Task: estimate the DFT (LDA) result for HfSn2 intermetallic [Cmcm] (strained +3% in shear between [001] and [010]).
Answer: calculated bandgap energy 0.0 eV

Q: What does WC give for the lanthanum vanadium carbide La2V2C3 [C2/m]?
A: The calculated bandgap energy is 0.0 eV.

Q: What does HSE06+D3(BJ) give for HfSe2 [R-3m]?
A: The calculated bandgap energy is 1.2 eV.
Measurements on HfSe2 (P-3m1) find a band gap of 1.1 eV.

Task: estimate the DFT (LDA) result for Hf2 Nb1 Se3 Te3 [P3m1] ((0001)-plane biaxial strain: -1%).
Answer: calculated bandgap energy 0.0 eV